[optB88-vdW//r2SCAN+rVV10] a-SiO2 with an OH site density of 4.1 sites/nm², reaction O-H* + Hf(MeCp)2Me(OMe) → O-Hf(MeCp)2Me* + MeOH (Hf(MeCp)2Me(OMe) = methoxo(methyl)bis(methylcyclopentadienyl)hafnium) at a full inhibitor layer of trimethoxy(propyl)silane (bound by Si(nPr)(OMe)3 + H* → SiC5H13O2* + CH4O; 2.8 per nm²), less one molecule per cell,, in-plane cell area 1.45 nm² (remark: not checked against measurements; one patch of a glass that a learned potential made; the slab has a lower form): energy of the transition state with respect to the separated reactants = -0.31 eV, Ea from the adsorbed state = 0.89 eV, shift of the transition-state energy by the inhibitor, inhibited less uninhibited surface, each at its best site = 0.86 eV, ΔE, separated reactants → separated products = -0.30 eV
[r2SCAN+rVV10] bare Ru(0001), reaction Ru(tmm)(CO)3 → C7H5O3Ru* + H* (by C-H scission; Ru(tmm)(CO)3 = tricarbonyl(trimethylenemethane)ruthenium), 1.01 nm² cell (remark: this method missed its lab check on barriers): energy of the transition state with respect to the separated reactants = -3.63 eV
[optB88-vdW//r2SCAN+rVV10] β-Si3N4(0001) with surface group densities of 6.0 nm⁻² (OH) and 6.0 nm⁻² (NH), reaction Ru(tmm)(CO)3 → Ru(tmm)(CO)2* + CO (Ru(tmm)(CO)3 = tricarbonyl(trimethylenemethane)ruthenium) at a full inhibitor layer of (dimethylamino)trimethylsilane (bound by SiMe3(NMe2) + H* → SiC3H9* + C2H7N; 2.0 per nm²), in-plane cell area 1.50 nm² (remark: not checked against measurements; a higher saddle may lie on the way; an unconfirmed saddle; the slab has a lower form): energy of the transition state with respect to the separated reactants = 2.39 eV, Ea from the adsorbed state = 2.95 eV, shift of the transition-state energy by the inhibitor, inhibited less uninhibited surface, each at its best site = 1.45 eV